Compound  Space group  Theory  Result
Ti2In  P6_3/mmc  HSE06  c33 262.9 GPa; c44 59.38 GPa; Poisson's ratio (Hill) 0.268; longitudinal wave speed cL in a polycrystal 5.675 km s⁻¹; transverse wave speed cT in a polycrystalline solid 3.196 km s⁻¹; Debye temperature (elastic) 402.0 K
Sr2Pd3In  R-3m  HSE06  c33 141.5 GPa; c44 19.56 GPa; Poisson's ratio (Hill) 0.324; longitudinal wave speed cL in a polycrystal 3.716 km s⁻¹; transverse wave speed cT in a polycrystalline solid 1.898 km s⁻¹; Debye temperature (elastic) 225.1 K
Zr3PtCu2Al3  P-62m  HSE06  c33 215.0 GPa; c44 108.4 GPa; Poisson's ratio (Hill) 0.259; longitudinal wave speed cL in a polycrystal 5.791 km s⁻¹; transverse wave speed cT in a polycrystalline solid 3.303 km s⁻¹; Debye temperature (elastic) 425.4 K
Hf2CoZnGe2  P3m1  PBEsol  c33 197.5 GPa; c44 90.71 GPa; direction-averaged Drude plasma frequency 2.637 eV; basal-plane Drude plasma energy ħω_p 2.817 eV; intraband plasma frequency ωp (E ∥ c) 2.235 eV; direction-averaged ρλ 19.56 10⁻¹⁶ Ω m²
Zr2S3Te  P3m1  rVV10  c33 38.64 GPa; c44 6.03 GPa; Poisson's ratio (Hill) 0.287
HfTi2InB  P4/mmm  PBEsol  c33 321.7 GPa; c44 73.51 GPa; direction-averaged Drude plasma frequency 3.151 eV; basal-plane Drude plasma energy ħω_p 3.090 eV; intraband plasma frequency ωp (E ∥ c) 3.271 eV; direction-averaged ρλ 15.33 10⁻¹⁶ Ω m²
Ga3AlN2Sb2  R3m  PBEsol  c33 142.4 GPa; c44 8.16 GPa; Poisson's ratio (Hill) 0.405; longitudinal wave speed cL in a polycrystal 3.602 km s⁻¹; transverse wave speed cT in a polycrystalline solid 1.442 km s⁻¹; Debye temperature (elastic) 183.7 K
Hf4SiP  I422  PBEsol  c33 284.1 GPa; c44 130.3 GPa; direction-averaged Drude plasma frequency 3.655 eV; basal-plane Drude plasma energy ħω_p 2.208 eV; intraband plasma frequency ωp (E ∥ c) 5.507 eV; direction-averaged ρλ 20.81 10⁻¹⁶ Ω m²
LaAuGa2Al4  P4/mmm  HSE06  c33 157.6 GPa; c44 63.92 GPa; Poisson's ratio (Hill) 0.283; longitudinal wave speed cL in a polycrystal 4.891 km s⁻¹; transverse wave speed cT in a polycrystalline solid 2.692 km s⁻¹; Debye temperature (elastic) 332.1 K
SrY2Al9  R-3m  PBEsol  c33 143.9 GPa; c44 33.31 GPa; Poisson's ratio (Hill) 0.266; longitudinal wave speed cL in a polycrystal 5.993 km s⁻¹; transverse wave speed cT in a polycrystalline solid 3.382 km s⁻¹; Debye temperature (elastic) 413.2 K
Ta2HfSiC4  P3m1  PBEsol  c33 364.6 GPa; c44 31.15 GPa; Poisson's ratio (Hill) 0.361; longitudinal wave speed cL in a polycrystal 5.433 km s⁻¹; transverse wave speed cT in a polycrystalline solid 2.532 km s⁻¹; Debye temperature (elastic) 357.4 K
Co2InGe2  P-3m1  PBEsol  c33 355.5 GPa; c44 48.01 GPa; Poisson's ratio (Hill) 0.345; longitudinal wave speed cL in a polycrystal 4.846 km s⁻¹; transverse wave speed cT in a polycrystalline solid 2.358 km s⁻¹; Debye temperature (elastic) 320.5 K
Mg2Rh  P-3m1  PBEsol  c33 164.7 GPa; c44 26.62 GPa; direction-averaged Drude plasma frequency 5.121 eV; basal-plane Drude plasma energy ħω_p 5.192 eV; intraband plasma frequency ωp (E ∥ c) 4.977 eV; direction-averaged ρλ 11.91 10⁻¹⁶ Ω m²
NiRh2Zn3  P4/mmm  PBEsol  c33 258.0 GPa; c44 114.6 GPa; direction-averaged Drude plasma frequency 5.476 eV; basal-plane Drude plasma energy ħω_p 5.808 eV; intraband plasma frequency ωp (E ∥ c) 4.744 eV; direction-averaged ρλ 10.06 10⁻¹⁶ Ω m²
ZrHfN2  P-6m2  PBEsol  c33 562.7 GPa; c44 128.4 GPa; Poisson's ratio (Hill) 0.250; longitudinal wave speed cL in a polycrystal 6.806 km s⁻¹; transverse wave speed cT in a polycrystalline solid 3.930 km s⁻¹; Debye temperature (elastic) 574.4 K
SrPbCl4  P4/mmm  LDA  c33 83.24 GPa; c44 10.34 GPa; Poisson's ratio (Hill) 0.353; longitudinal wave speed cL in a polycrystal 3.849 km s⁻¹; transverse wave speed cT in a polycrystalline solid 1.832 km s⁻¹; Debye temperature (elastic) 206.2 K
Hf2GaN  P63/mmc  PBEsol  c33 269.5 GPa; c44 122.8 GPa; Poisson's ratio (Hill) 0.242; longitudinal wave speed cL in a polycrystal 5.087 km s⁻¹; transverse wave speed cT in a polycrystalline solid 2.969 km s⁻¹; Debye temperature (elastic) 396.4 K
Sc2AsN  P4/mmm  PBEsol  c33 267.1 GPa; c44 71.74 GPa; Poisson's ratio (Hill) 0.213; longitudinal wave speed cL in a polycrystal 7.102 km s⁻¹; transverse wave speed cT in a polycrystalline solid 4.288 km s⁻¹; Debye temperature (elastic) 563.5 K
CaHfN2  R-3m  r2SCAN  c33 374.9 GPa; c44 124.7 GPa; Poisson's ratio (Hill) 0.193; longitudinal wave speed cL in a polycrystal 6.889 km s⁻¹; transverse wave speed cT in a polycrystalline solid 4.251 km s⁻¹; Debye temperature (elastic) 594.2 K
Hf3S2Se3Te  P3m1  rVV10  c33 42.83 GPa; c44 10.43 GPa; Poisson's ratio (Hill) 0.239
LaNiSiN  P4/nmm  r2SCAN  c33 282.7 GPa; c44 81.02 GPa; Poisson's ratio (Hill) 0.290; longitudinal wave speed cL in a polycrystal 6.124 km s⁻¹; transverse wave speed cT in a polycrystalline solid 3.331 km s⁻¹; Debye temperature (elastic) 446.4 K
CaCo2SiGa  I4mm  PBEsol  c33 151.0 GPa; c44 64.78 GPa; Poisson's ratio (Hill) 0.267; longitudinal wave speed cL in a polycrystal 5.768 km s⁻¹; transverse wave speed cT in a polycrystalline solid 3.253 km s⁻¹; Debye temperature (elastic) 434.4 K
SrRhSn  P4/nmm  PBEsol  c33 68.23 GPa; c44 23.42 GPa; Poisson's ratio (Hill) 0.270; longitudinal wave speed cL in a polycrystal 3.637 km s⁻¹; transverse wave speed cT in a polycrystalline solid 2.041 km s⁻¹; Debye temperature (elastic) 231.3 K
CaNiC  P4_2/mmc  SOGGA  c33 124.6 GPa; c44 33.45 GPa; Poisson's ratio (Hill) 0.297; longitudinal wave speed cL in a polycrystal 6.469 km s⁻¹; transverse wave speed cT in a polycrystalline solid 3.478 km s⁻¹; Debye temperature (elastic) 465.4 K